## 2H-AgGaO2
DFT-LDA results
low-frequency dielectric constant: 11.0

## cubic Ba3CdF8 (Pm-3m)
GGA-PBE results
low-frequency dielectric constant: 11.4

## A-type Y2O3 (P-3m1)
PBE+D3(BJ)-ATM results
low-frequency dielectric constant: 20.2
measured: Y2O3 (Ia-3): static permittivity 15 (approximate value)

## wurtzite AlP (P6_3mc)
revPBE+D3(BJ) results
low-frequency dielectric constant: 10.1
measured: AlP (zincblende, F-43m): static permittivity 9.8 (298 K)

## α-Ge3N4, biaxially strained by -2.4% in the (0001) plane
r²SCAN results
low-frequency dielectric constant: 9.3
measured: Ge3N4 (phase not stated): static permittivity 6.5 (film)

## LaAuO2 (R-3m), at 10 GPa
GGA-PBEsol results
low-frequency dielectric constant: 11.9

## ZnO (F-43m)
GGA-PBEsol results
remark: doubtful
low-frequency dielectric constant: 11.5
measured: ZnO (P63mc): static permittivity 8.8 (298 K)

## tetragonal MgBr2 (P4_2/mnm)
r²SCAN results
low-frequency dielectric constant: 9.4

## tetragonal CeO2 (I4_1/amd)
GGA-PBEsol results
low-frequency dielectric constant: 21.1
measured: CeO2 (Fm-3m): static permittivity 22 (ceramic)

## SnSiO4 (Cmmm), +1.5% biaxial strain in the (001) plane
GGA-PBEsol results
low-frequency dielectric constant: 13.2

## cubic BaF2 (Fm-3m)
GGA-PBEsol results
low-frequency dielectric constant: 7.8
measured: static permittivity 7.34

## LiMg6GaO8 (P4/mmm), +2% uniaxial strain along [110], other dimensions held
GGA-PBE results
low-frequency dielectric constant: 19.7

## monoclinic CsLiH4SO5 (Cm), biaxially strained by +3% in the (001) plane
GGA-PBE results
low-frequency dielectric constant: 7.1

## trigonal GaAl2P3 (P3m1), biaxially strained by -1.6% in the (0001) plane
DFT-LDA results
low-frequency dielectric constant: 11.0

## tetragonal AlPS4 (P-42c), biaxially strained by +0.8% in the (001) plane
PBE+D3(BJ) results
low-frequency dielectric constant: 6.3

## tetragonal InGaAl2N4 (P-42m), biaxially strained by -0.5% in the (001) plane
GGA-PBEsol results
low-frequency dielectric constant: 10.0